Simulation summary

amorphous InGaZnO4 of low density (5.53 g/cm³), O atom (bonded to 2 Ga and 1 Zn; 3.10 Å from the defect) at an O vacancy holding one H (charge +1; as H on metal; the missing O was bonded to 3 In and 1 Ga; nearest metals Ga at 1.9 Å, In at 2.5 Å, In at 2.5 Å, In at 2.6 Å and Ga at 3.3 Å) | DFT-r2SCAN (remark: such values missed their lab check; a learned potential made the glass) | ¹⁷O quadrupolar coupling constant C_Q 5.73 MHz | quadrupole asymmetry parameter η 0.60